Computed values

r2SCAN gives the (10-10) surface of ZnBaO2 (P3_121) (terminated by Ba over O, from the bulk band edges) an EA of 0.36 eV.
r2SCAN+U gives the (010) surface of Fe10O11 (P-1) (ending in O over Fe and O, from the bulk band edges) an EA of 3.71 eV.
r2SCAN+rVV10 gives the (10-1) surface of LaSe2 (P2_1/c) (terminated by La over Se, from the bulk band edges) an EA of 3.94 eV.
HSE06 gives the (001) surface of CaN2F2 (C2/m) (terminated by N over N, from the bulk band edges) an EA of 1.81 eV.
r2SCAN+U predicts that the (10-2) surface of NiNdB5O10 (P2_1/c) (terminated by O over Nd, from the bulk band edges) (remark: 4f levels left out) has an EA of 2.12 eV.
HSE06 gives the (101) surface of CsAgF3 (I4/mcm) (ending in half a plane of CsF over F, from the bulk band edges) an EA of 5.03 eV.
HSE06 gives the (010) surface of Ba3Ga10GeO20 (C2/m) (ending in 2 O over 2 Ga, from the bulk band edges) an EA of 3.53 eV.
HSE06 predicts that the (001) surface of InMnF3 (P-1) (terminated by In over F, from the bulk band edges) has an EA of 2.60 eV.